First-principles data

Crystal, Symmetry, Case, Method, Remark, Result
TaGa3, -, "(100)-oriented slab, t ≈ 10 Å, outermost Ga atoms replaced with Pd", GGA-PBEsol, -, ⟨d_NN⟩ 2.631 Å; thickness between the outermost atoms 7.551 Å; nearest-neighbour distance from a substitution site to the rest of the slab 2.593 Å
(11-20)-oriented Cd2SSe surface, P3m1, 6.4 Å thick, GGA-PBE, -, ⟨d_NN⟩ 2.546 Å; z_max − z_min of the slab's atomic positions 4.726 Å; minimum atomic pair distance r_min 2.480 Å
(100)-oriented marcasite-type nickel diantimonide surface, -, 7.8 Å thick, GGA-PBE, -, ⟨d_NN⟩ 2.484 Å; z_max − z_min of the slab's atomic positions 7.426 Å; minimum atomic pair distance r_min 2.458 Å
zinc-blende ZnSe, F-43m, "(110) surface, 8.1 Å film", GGA-PBE, -, ⟨d_NN⟩ 2.430 Å; z_max − z_min of the slab's atomic positions 6.455 Å; minimum atomic pair distance r_min 2.420 Å
(100)-oriented SrPd2Ge2 surface, I4/mmm, 4.4 Å thick, r²SCAN, -, ⟨d_NN⟩ 2.582 Å; z_max − z_min of the slab's atomic positions 2.513 Å; minimum atomic pair distance r_min 2.477 Å
(11-20)-oriented Ga3AsSb2 surface, P3m1, 6.3 Å thick, GGA-PBEsol, -, ⟨d_NN⟩ 2.554 Å; z_max − z_min of the slab's atomic positions 4.892 Å; minimum atomic pair distance r_min 2.445 Å
NbMo, -, "(100)-oriented slab, t ≈ 8 Å, outermost Mo atoms replaced with Re", GGA-PBE, -, ⟨d_NN⟩ 2.664 Å; thickness between the outermost atoms 6.343 Å; nearest-neighbour distance from a substitution site to the rest of the slab 2.591 Å
(001)-oriented manganese metal surface, P4132, 7.4 Å thick, LDA, doubtful, ⟨d_NN⟩ 2.202 Å; z_max − z_min of the slab's atomic positions 6.398 Å; minimum atomic pair distance r_min 2.106 Å
PtGa4, Ccce, "(110) surface, 7.6 Å film", GGA-PBEsol, -, ⟨d_NN⟩ 2.504 Å; z_max − z_min of the slab's atomic positions 5.768 Å; minimum atomic pair distance r_min 2.466 Å
(110)-oriented TiMoSi4 surface, F222, 8.2 Å thick, GGA-PBE, -, ⟨d_NN⟩ 2.489 Å; z_max − z_min of the slab's atomic positions 7.333 Å; minimum atomic pair distance r_min 2.425 Å
CaMg2Sb2, -, "(0001) film, about 8 Å thick, with Pb for the outermost Mg", GGA-PBEsol, -, ⟨d_NN⟩ 3.094 Å; thickness between the outermost atoms 6.531 Å; nearest-neighbour distance from a substitution site to the rest of the slab 3.063 Å
(11-20)-oriented Zr2CSn MAX phase surface, -, 8.4 Å thick, GGA-PBEsol, -, ⟨d_NN⟩ 2.410 Å; z_max − z_min of the slab's atomic positions 6.680 Å; minimum atomic pair distance r_min 2.168 Å